Task: estimate the PBE0-D3(BJ) result for the gas-phase reaction AlBrCl2 → AlBrCl + Cl (remark: not checked against measurements).
Answer: ΔH_298K of reaction 465.2 kJ/mol and molar reaction entropy at 298 K, 1 bar 138 J/(mol K)

Task: estimate the CCSD(T)//PBE0-D3(BJ) result for the gas-phase reaction B(iBu)3 → BH(iBu)2 + Me2C=CH2 (remark: not checked against measurements).
Answer: ΔH_298K for the reaction 113.3 kJ/mol

Task: estimate the ωB97M-V//ωB97X-D3(BJ) result for the gas-phase protolysis Ir(MeCp)(cod) + HCOOH → Ir(HCOO)(cod) + MeCpH (MeCpH: 1-methylcyclopentadiene, cod: 1,5-cyclooctadiene) (remark: this method missed its lab check on transition metals' reaction enthalpies).
Answer: 298 K reaction enthalpy 92.9 kJ/mol, Δ_rG(100 °C, 1 bar) 86.7 kJ/mol, Δ_rG(200 °C, 1 bar) 84.9 kJ/mol, Δ_rG(300 °C, 1 bar) 83.1 kJ/mol and Δ_rG(400 °C, 1 bar) 81.3 kJ/mol

Task: estimate the RPBE//PBE0-D3(BJ) result for the gas-phase reaction Al(Me-amd)(C2H5)2 → Al(Me-amd) + CH3CH2CH2CH3 (Me-amd: N,N'-dimethylacetamidinate) (remark: not checked against measurements).
Answer: ΔH_298K of reaction 114.0 kJ/mol

Q: What does CCSD(T)//PBE0-D3(BJ) give for the gas-phase reaction SiH3(NiPr2) → SiH4 + iPrN=CMe2 (remark: not checked against measurements)?
A: The ΔH_298K for the reaction is 104.4 kJ/mol.

Q: What does PBE0-D3(BJ)//ωB97X-D3(BJ) give for the gas-phase ligand exchange WOCl4 + Al(N(CH3)2)3 → WO(N(CH3)2)Cl3 + Al(N(CH3)2)2Cl (remark: not checked against measurements)?
A: The 298 K reaction enthalpy is -108.9 kJ/mol.

Q: What does PBE0-D3(BJ) give for the gas-phase reaction CH3NHCH2CH2N(CH3)CH3 → CH3NHCH2CH2NCH3 + CH3 (remark: not checked against measurements)?
A: The ΔH_298K of reaction is 302.2 kJ/mol and the molar reaction entropy at 298 K, 1 bar is 179 J/(mol K).

Q: What does ωB97M-V//ωB97X-D3(BJ) give for the gas-phase silylation Cu(Me-amd) + Si2H6 → Cu(SiH3) + SiH3N(C(CH3)(NCH3))(CH3) (Me-amd: N,N'-dimethylacetamidinate) (remark: not checked against measurements)?
A: The 298 K reaction enthalpy is -66.3 kJ/mol, the Δ_rG(100 °C, 1 bar) is -63.9 kJ/mol, the Δ_rG(200 °C, 1 bar) is -62.9 kJ/mol, the Δ_rG(300 °C, 1 bar) is -61.8 kJ/mol and the Δ_rG(400 °C, 1 bar) is -60.7 kJ/mol.

Task: estimate the r2SCAN-D4//ωB97X-D3(BJ) result for the metathesis reaction WCl5 + AlI3 → WCl4I + AlClI2 in the gas phase (remark: not checked against measurements; strong spin-orbit coupling is left out).
Answer: 298 K reaction enthalpy -13.3 kJ/mol

Task: estimate the ωB97M-V//ωB97X-D3(BJ) result for the vapor-phase oxidative addition (OA) step RhCl(PF3)2 + Si2H6 → Rh(SiH3)2Cl(PF3)2 (remark: this method missed its lab check on transition metals' reaction enthalpies; the bond is only partly broken in the product).
Answer: 298 K reaction enthalpy -134.8 kJ/mol, Δ_rG(100 °C, 1 bar) -68.1 kJ/mol, Δ_rG(200 °C, 1 bar) -49.7 kJ/mol, Δ_rG(300 °C, 1 bar) -31.5 kJ/mol and Δ_rG(400 °C, 1 bar) -13.3 kJ/mol

Task: estimate the r2SCAN-D4//PBE0-D3(BJ) result for the gas-phase reaction AlHBr2 → AlHBr + Br (remark: not checked against measurements).
Answer: ΔH_298K of reaction 413.8 kJ/mol

Q: What does PW6B95-D3(BJ)//ωB97X-D3(BJ) give for the oxidative addition step Rh(acac)(CO) (g) + H2O (g) → RhH(acac)(OH)(CO) (g) (acac: acetylacetonate) (remark: the same calculation in ωB97M-V missed its lab check on transition metals' reaction enthalpies)?
A: The 298 K reaction enthalpy is -18.2 kJ/mol.

Task: estimate the r2SCAN-D4//ωB97X-D3(BJ) result for the metathesis reaction AlH(CH3)2 + SiH2Cl2 → AlH(CH3)Cl + SiH2ClCH3 in the gas phase (remark: not checked against measurements).
Answer: 298 K reaction enthalpy -83.3 kJ/mol

Task: estimate the CCSD(T)//ωB97X-D3(BJ) result for the metathesis reaction AlF3 + SiCl4 → AlClF2 + SiCl3F in the gas phase (remark: not checked against measurements).
Answer: 298 K reaction enthalpy -28.8 kJ/mol

Task: estimate the rev-vdW-DF2//PBE0-D3(BJ) result for the gas-phase reaction SiCl3OCH3 → SiHCl3 + HCHO.
Answer: ΔH_298K of reaction 185.8 kJ/mol

Task: estimate the optB88-vdW//PBE0-D3(BJ) result for the gas-phase reaction Al(CH3)2I → Al(CH3)2 + I (remark: not checked against measurements).
Answer: ΔH_298K of reaction 343.0 kJ/mol

Q: What does ωB97M-V//ωB97X-D3(BJ) give for the gas-phase abstraction HfCl4 + H → HfCl3 + HCl (remark: this method missed its lab check on transition metals' reaction enthalpies; strong spin-orbit coupling is left out)?
A: The 298 K reaction enthalpy is 66.4 kJ/mol, the Δ_rG(100 °C, 1 bar) is 47.3 kJ/mol, the Δ_rG(200 °C, 1 bar) is 42.6 kJ/mol, the Δ_rG(300 °C, 1 bar) is 38.1 kJ/mol and the Δ_rG(400 °C, 1 bar) is 34.0 kJ/mol.

Task: estimate the r2SCAN-D4//ωB97X-D3(BJ) result for the gas-phase ligand exchange Al(CH3CH(CH3)O)(CH3)2 + AlH3 → AlH(CH3CH(CH3)O)(CH3) + AlH2(CH3) (remark: not checked against measurements).
Answer: 298 K reaction enthalpy -0.4 kJ/mol

Task: estimate the r2SCAN-D4//ωB97X-D3(BJ) result for the gas-phase reaction WF6 + Si(NH2)3 → WF5 + SiF(NH2)3 (second reactant: a molecular model of a K centre, which is a threefold Si with an unpaired electron; surface modeled: silicon nitride) (remark: not checked against measurements; the pair has a much lower bound form, so the molecule may stay on the site instead; strong spin-orbit coupling is left out).
Answer: 298 K reaction enthalpy -134.8 kJ/mol

Q: What does ωB97M-V//ωB97X-D3(BJ) give for the metathesis reaction WOCl4 + SiH2Cl2 → WH(O)Cl3 + SiHCl3 in the gas phase (remark: not checked against measurements)?
A: The 298 K reaction enthalpy is -24.4 kJ/mol, the Δ_rG(100 °C, 1 bar) is -29.6 kJ/mol, the Δ_rG(200 °C, 1 bar) is -31.1 kJ/mol, the Δ_rG(300 °C, 1 bar) is -32.6 kJ/mol and the Δ_rG(400 °C, 1 bar) is -34.1 kJ/mol.

Task: estimate the ωB97M(2)//PBE0-D3(BJ) result for the gas-phase reaction Ti(C5Me5)(OMe)3 → Ti(C5Me5)H(OMe)2 + HCHO (remark: not checked against measurements).
Answer: ΔH_298K for the reaction 213.3 kJ/mol

Q: What does CCSD(T)//PBE0-D3(BJ) give for the gas-phase reaction Ti(nBu)(NMe2)3 → TiH(NMe2)3 + C4H8 (C4H8: 1-butene) (remark: not checked against measurements)?
A: The ΔH_298K for the reaction is 114.2 kJ/mol.

Task: estimate the PBE0-D3(BJ) result for the gas-phase reaction GeEt2 → GeHEt + C2H4 (remark: not checked against measurements).
Answer: ΔH_298K for the reaction 131.1 kJ/mol and ΔS of reaction at T = 298 K and p = 1 bar 151 J/(mol K)

Q: What does r2SCAN-D4//PBE0-D3(BJ) give for the gas-phase reaction Zn(NEt2)2 → Zn(NHEt)(NEt2) + C2H4 (remark: not checked against measurements)?
A: The ΔH_298K for the reaction is 90.0 kJ/mol.

Q: What does PBE0-D3(BJ) give for the gas-phase reaction Mo(EtCp)(CO)2(NO) + H2 → MoH(CO)2(NO) + EtCpH (remark: not checked against measurements)?
A: The ΔH_298K for the reaction is 306.1 kJ/mol and the ΔS of reaction at T = 298 K and p = 1 bar is 78 J/(mol K).

Q: What does PBE0-D3(BJ) give for the gas-phase reaction Al(Me-amd)I2 → Al(Me-amd)I + I (Me-amd: N,N'-dimethylacetamidinate) (remark: not checked against measurements)?
A: The ΔH_298K of reaction is 353.7 kJ/mol and the molar reaction entropy at 298 K, 1 bar is 141 J/(mol K).

Task: estimate the ωB97M-V//PBE0-D3(BJ) result for the gas-phase reaction Cu(NEtMe) → CuH + MeN=CHMe (remark: not checked against measurements).
Answer: ΔH_298K for the reaction 42.5 kJ/mol, Gibbs free energy of reaction at 298 K and 1 bar 1 kJ/mol, Gibbs free energy of reaction at 500 K and 1 bar -28 kJ/mol and Gibbs free energy of reaction at 700 K and 1 bar -57 kJ/mol

Q: What does r2SCAN-D4//PBE0-D3(BJ) give for the gas-phase reaction Te(iPr)2 → TeH(iPr) + propene (remark: not checked against measurements)?
A: The ΔH_298K for the reaction is 91.4 kJ/mol.

Q: What does PBE0-D3(BJ)//ωB97X-D3(BJ) give for the oxidative addition step Ir(acac)(CO) (g) + CH3CH2I (g) → Ir(C2H5)(acac)I(CO) (g) (acac: acetylacetonate) (remark: the same calculation in ωB97M-V missed its lab check on transition metals' reaction enthalpies)?
A: The 298 K reaction enthalpy is -239.7 kJ/mol.

Q: What does RPBE//PBE0-D3(BJ) give for the gas-phase reaction Ir(CH2CHCHCH2)Cp → Ir(CH2CHCHCH)Cp + H (remark: not checked against measurements)?
A: The ΔH_298K of reaction is 379.1 kJ/mol.

Task: estimate the ωB97M-V//ωB97X-D3(BJ) result for the gas-phase reaction HF + Si(OH)3(Si(OH)3) → SiH(OH)3 + SiF(OH)3 (second reactant: a molecular model of an oxygen vacancy, which is an Si-Si bond; surface modeled: silica) (remark: not checked against measurements).
Answer: 298 K reaction enthalpy -179.3 kJ/mol, Δ_rG(100 °C, 1 bar) -195.5 kJ/mol, Δ_rG(200 °C, 1 bar) -200.3 kJ/mol, Δ_rG(300 °C, 1 bar) -205.1 kJ/mol and Δ_rG(400 °C, 1 bar) -209.9 kJ/mol

Task: estimate the CCSD(T)//PBE0-D3(BJ) result for the gas-phase reaction CH2CHCHCCCH2 → CH2CCHCCCH2 + H (remark: not checked against measurements).
Answer: ΔH_298K of reaction 385.8 kJ/mol